Simulation summary

optB86b-vdW run on LaCoC [P42/mmc, #131], point defect H_i^0, vs. pure elements, 24 atoms/cell (remark: doubtful: it includes the strain energy of another functional's geometry) finished: E_f = -0.54 eV
vdW-DF-C09 run on HCrO2 [Cc, #9], point defect V_O^0 (site 2 of 2), vs. pure elements, 32 atoms/cell (remark: doubtful: it includes the strain energy of another functional's geometry) finished: E_f = 5.56 eV
PBEsol run on CaMg2Pt9 [R-3m], neutral Pt vacancy (6-fold site), 36-atom cell, from the pure elements (remark: doubtful: it relaxed to a cell whose proportions differ from the given one's by over 8%) finished: E_f = 1.88 eV
HSE06 run on FrTl3I4 [Cmmm, #65], point defect V_Tl^0 (site 1 of 2), vs. pure elements, 32 atoms/cell (remark: doubtful: it includes the strain energy of another functional's geometry) finished: E_f = 2.43 eV
SevenNet-0 (machine-learned potential) run on MnFe4Co3 [R-3m, #166], point defect V_Mn^0, vs. pure elements, 32 atoms/cell finished: E_f = 0.88 eV
PBEsol run on TiPdNiGa [F-43m, #216], point defect Ni_Ti^0, vs. pure elements, 32 atoms/cell finished: E_f = 1.46 eV
r2SCAN+D3(BJ) run on Dion–Jacobson phase CsSr2Nb3O10, point defect V_O^0 (5-fold site), vs. pure elements, 32 atoms/cell finished: E_f = 5.70 eV
PBEsol run on TiCrAl6 [P4/mmm, #123], point defect V_Al^0 (next to 8 Al and 4 Ti), vs. pure elements, 32 atoms/cell finished: E_f = 2.31 eV
HSE06+D3(BJ) run on Hf2Ti2S5Se3 [Pm, #6], point defect V_S^0 (site 2 of 5), vs. pure elements, 24 atoms/cell (remark: doubtful: it includes the strain energy of another functional's geometry) finished: E_f = 3.77 eV
r2SCAN+D3(BJ) run on La6Al2O [Fm-3m], neutral La vacancy, 36-atom cell, from the pure elements (remark: doubtful: it includes the strain energy of another functional's geometry) finished: E_f = 1.35 eV
MACE-MPA-0 (machine-learned potential) run on Pu2O2S [P-3m1], neutral O vacancy, 30-atom cell, from the pure elements finished: E_f = 5.49 eV
r2SCAN+SOC run on Ag2CuAl2 [Imm2, #44], point defect Al_Cu^0, vs. pure elements, 35 atoms/cell (remark: doubtful: it includes the strain energy of another functional's geometry) finished: E_f = 0.01 eV